crystal  symmetry  method  result
InAgSc  No. 194  r2SCAN  color coordinate L* 75; CIELAB red-green coordinate a* 6; b* value 6; CIELAB chroma C* 9
C14H16CdN2O6  No. 14  r2SCAN+rVV10  shortest H–O distance 0.97 Å; shortest H–C distance 1.08 Å; shortest C–O distance 1.26 Å; shortest N–C distance 1.33 Å; nearest-neighbour spacing d(C–C) 1.39 Å; shortest Cd–O distance 2.29 Å